Calculated properties

1. silicon substituted for carbon near the interface of SiO₂ with the (112̄0) face of 4H-SiC, 0.3 Å into the 4H-SiC from interface 2, at a site bonded to 1 O + 3 Si: HISS (remark: one site in one model; a metastable level in HSE06; includes a wider rearrangement of the stack; its depth differs with its charge; the same calculation in HSE06 missed its lab check) thermodynamic charge-state transition energy (-1/-2) measured from the valence band top of 4H-SiC 3.06 eV